According to HSE, Al2GaBP4 (space group P3m1) (+0.5% (0001) biaxial strain) has a calculated band gap of 1.5 eV.